[GGA-PBE] ordered Ta0.5Nb0.5N, (10-10) slab, approximately 10 Å thick, with C on the outermost N sites: near-Fermi-level density of states (DOS, window half-width ≈ 0.2 eV) = 0.381 states/eV per atom
[r²SCAN] fcc Ir [Fm-3m]: near-Fermi-level density of states (DOS, window half-width ≈ 0.2 eV) = 0.926 states/eV per atom, avg. Fermi velocity vF = 7.849 10⁵ m/s
[GGA-PBE] hexagonal ZnCo (10-10) surface [P6/mmm, #191], slab thickness = 7.1 Å: near-Fermi-level density of states (DOS, window half-width ≈ 0.2 eV) = 0.933 states/eV per atom, degree of spin polarisation around EF = -66.97 %, maximum spin magnetic moment on a single atom = 1.559 μB
[GGA-PBEsol] monoclinic CoFe2Mn2 (100) surface [C2/m, #12], slab thickness = 11.5 Å: near-Fermi-level density of states (DOS, window half-width ≈ 0.2 eV) = 1.243 states/eV per atom, degree of spin polarisation around EF = 20.51 %, maximum spin magnetic moment on a single atom = 2.774 μB
[r²SCAN] hcp strontium (10-10) surface, slab thickness = 10.8 Å (remark: doubtful): near-Fermi-level density of states (DOS, window half-width ≈ 0.2 eV) = 1.338 states/eV per atom
[RPBE] Rh, (311) film, about 11 Å thick, with Co for the outermost Rh (remark: doubtful): near-Fermi-level density of states (DOS, window half-width ≈ 0.2 eV) = 1.501 states/eV per atom
[LDA] Fe2AsCl [P4mm], sheet, 1 layer: near-Fermi-level density of states (DOS, window half-width ≈ 0.2 eV) = 0.457 states/eV per atom, degree of spin polarisation around EF = 48.46 %, maximum spin magnetic moment on a single atom = 2.331 μB
[LDA] GaPb2Sn2 [P2/c], (100) surface, 18.3 Å film: near-Fermi-level density of states (DOS, window half-width ≈ 0.2 eV) = 0.394 states/eV per atom
[LDA] rhombohedral PtTe [R-3m, #166]: near-Fermi-level density of states (DOS, window half-width ≈ 0.2 eV) = 0.489 states/eV per atom, avg. Fermi velocity vF = 7.692 10⁵ m/s
[GGA-PBEsol] EuGe2-type CaSi2 [P-3m1], (11-20) surface, 15.5 Å film: near-Fermi-level density of states (DOS, window half-width ≈ 0.2 eV) = 0.261 states/eV per atom
[LDA] Al3Li, (100) slab, approximately 10 Å thick, with Pb on the outermost Al sites: near-Fermi-level density of states (DOS, window half-width ≈ 0.2 eV) = 0.396 states/eV per atom
[LDA] VS2 [P63/mmc], sheet, 1 layer: near-Fermi-level density of states (DOS, window half-width ≈ 0.2 eV) = 0.960 states/eV per atom, maximum spin magnetic moment on a single atom = 0.004 μB
[WC] cubic iron (111) surface [Im-3m, #229], slab thickness = 12.7 Å: near-Fermi-level density of states (DOS, window half-width ≈ 0.2 eV) = 1.129 states/eV per atom, degree of spin polarisation around EF = 28.29 %, maximum spin magnetic moment on a single atom = 2.493 μB
[GGA-PBE] hexagonal Pb2W (0001) surface [P6222, #180], slab thickness = 12.6 Å: near-Fermi-level density of states (DOS, window half-width ≈ 0.2 eV) = 0.695 states/eV per atom
[GGA-PBEsol] NiGe, (100) film, about 8 Å thick, with Al for the outermost Ge: near-Fermi-level density of states (DOS, window half-width ≈ 0.2 eV) = 0.564 states/eV per atom
[LDA] orthorhombic MoTa (010) surface [Cmmm, #65], slab thickness = 11.7 Å: near-Fermi-level density of states (DOS, window half-width ≈ 0.2 eV) = 0.843 states/eV per atom